DFT results

r2SCAN meta-GGA gives the (210) LaNiZn surface [Pnma] (treated as non-magnetic) a surface energy per unit area of 0.94 J m⁻². r2SCAN meta-GGA gives the (100) BaLa₂O₄ surface [Fd3̄m] a surface energy per unit area of 0.84 J m⁻². r2SCAN meta-GGA gives the (0001) CsTi₁₈Mo₃C₁₈O₆ surface [P6̄2m] a surface energy per unit area of 0.30 J m⁻². r2SCAN meta-GGA gives the (010) ordered Cs₂Li₂CuGaSe₂.₅S₁.₅ surface [C2] (remark: may be polar) a surface energy per unit area of 0.39 J m⁻². r2SCAN meta-GGA predicts that the (110) surface of D03 Fe3Co [Fm-3m] has a surface energy per unit area of 2.60 J m⁻². r2SCAN meta-GGA predicts that the (110) Mg₅Sc₂O₈ surface [Immm] (remark: may be polar) has a surface energy per unit area of 1.19 J m⁻². r2SCAN meta-GGA predicts that the (310) Ag₃NbS₄ surface [P4̄3m] (remark: may be polar) has a surface energy per unit area of 0.48 J m⁻². r2SCAN meta-GGA gives the (131) surface of FeCo2BeSi2 [Cmmm] a surface energy per unit area of 2.02 J m⁻².